First-principles data

3C-SiC (F-43m) with V on 1.56% of the Si sites (7.6×10²⁰ cm⁻³) (periodic array of neutral dopants, at the undoped r2SCAN lattice, site symmetry -42m, no spin-orbit coupling) was studied in LAK on r²SCAN geometries (remark: not checked against measurements; another form is close in energy, and other methods may prefer it), where its calculated VBM-referenced mean energy of the in-gap impurity band (IB) for majority spin equals 1.20 eV, its calculated E$_{min}$ − E$_{VBM}$ for the majority-spin impurity band in the gap equals 1.14 eV, its calculated majority-spin in-gap impurity band maximum above the valence band edge equals 1.25 eV, its in-gap impurity band filling (majority spin) equals 100 %, its V-projected weight of the in-gap impurity band (majority spin) equals 82 % and its contribution from the neighbours of V to the impurity band in the band gap (majority spin) equals 4 %. Within r²SCAN, α-Ga$_2$O$_3$ (R-3c) doped with Ce on 1.56% of the Ga sites (6.5×10²⁰ cm⁻³) (periodic charge-neutral doping, pristine r2SCAN lattice constants, SOC not included) (remark: not checked against measurements; dopant states pin the Fermi level, so the carrier count is an estimate) is found to have a calculated VBM-referenced mean energy of the in-gap impurity band (IB) for majority spin of 0.09 eV, a calculated E$_{min}$ − E$_{VBM}$ for the majority-spin impurity band in the gap of 0.07 eV, a calculated majority-spin in-gap impurity band maximum above the valence band edge of 0.11 eV, an in-gap impurity band filling (majority spin) of 100 %, a Ce-projected weight of the in-gap impurity band (majority spin) of 6 % and a contribution from the neighbours of Ce to the impurity band in the band gap (majority spin) of 42 %. Within TASK on r²SCAN+rVV10 geometries, 2H-MoTe$_2$ (P63/mmc) with a substitutional Br_Te density of 2.6×10²⁰ cm⁻³ (1% of the Te sublattice) (bulk, supercell with neutral dopants, fixed undoped r2SCAN+rVV10 lattice, Wyckoff site symmetry m, spin-orbit coupling omitted) (remark: not checked against measurements; another form is close in energy, and other methods may prefer it) is found to have a calculated VBM-referenced mean energy of the in-gap impurity band (IB) for majority spin of 0.69 eV, a calculated E$_{min}$ − E$_{VBM}$ for the majority-spin impurity band in the gap of 0.66 eV, a calculated majority-spin in-gap impurity band maximum above the valence band edge of 0.69 eV, an in-gap impurity band filling (majority spin) of 100 %, a Br-projected weight of the in-gap impurity band (majority spin) of 3 % and a contribution from the neighbours of Br to the impurity band in the band gap (majority spin) of 57 %. Within TASK on r²SCAN geometries, GaAs (F-43m) with 6.25% of the Ga atoms replaced by Pb (1.4×10²¹ cm⁻³) (periodic charge-neutral doping, pristine r2SCAN lattice constants, SOC not included) (remark: not checked against measurements; its carriers are neither clearly free nor bound) is found to have a calculated VBM-referenced mean energy of the in-gap impurity band (IB) for majority spin of 1.25 eV, a calculated E$_{min}$ − E$_{VBM}$ for the majority-spin impurity band in the gap of 0.71 eV, a calculated majority-spin in-gap impurity band maximum above the valence band edge of 1.38 eV, an in-gap impurity band filling (majority spin) of 92 %, a Pb-projected weight of the in-gap impurity band (majority spin) of 27 % and a contribution from the neighbours of Pb to the impurity band in the band gap (majority spin) of 48 %.